Within DFT (PBE), the BCLi(112̄0) surface [P6₃/mmc] (8.2 Å film) is found to have an E_vac − E_VBM of 4.6 eV.
A nanosheet of BiSbSeTe₂ [R3m] (3 layers) was studied in optB88-vdW (remark: doubtful), where its E_vac − E_VBM equals 5.2 eV.
A nanosheet of Bi₃SbSe₂Te₄ was studied in revPBE (remark: doubtful), where its E_vac − E_VBM equals 5.1 eV.
Within DFT-LDA, a nanosheet of Bi₃SbSe₃Te₃ [Pm] (1 layer) (remark: doubtful) is found to have an E_vac − E_VBM of 5.7 eV.